Calculated properties

Compound; Space group; System; Theory; Remark; Formation energy of a close antisite pair [eV]
Cr₂PdTe₄; Fd-3m; Cr and Pd on each other's sites, charge: 0; r2SCAN+rVV10; -; -0.03
Te₃Zr; P2₁/m; Te and Zr on each other's sites, charge: 0; r2SCAN+rVV10; ends as another defect, in which an exchanged atom lies far from the site that it was given; 2.68
Ag₃Pt; Pm-3m; Ag and Pt on each other's sites, charge: 0; r²SCAN; -; 0.00
Ca₂MgPd₂; Immm; Ca and Mg on each other's sites, charge: 0; r²SCAN; -; 0.94
Ca₂CdP₂; Cmc2₁; Ca and Cd on each other's sites, charge: 0; r²SCAN; -; 1.85
rhombohedral Sb₂Te₃; -; Sb and Te on each other's sites, charge: 0; r2SCAN+rVV10; -; 1.00
chalcopyrite As₂SnZn; -; Sn and Zn on each other's sites, charge: 0; r2SCAN+rVV10; -; 0.66
TmNiC2; Amm2; Ni and Tm on each other's sites, charge: 0; r²SCAN; -; 6.97
ScAl3; R-3m; Al and Sc on each other's sites, charge: 0; r²SCAN; -; 2.51
MgCd3Te4; P-43m; Cd and Mg on each other's sites, charge: 0; r2SCAN+rVV10; -; -0.01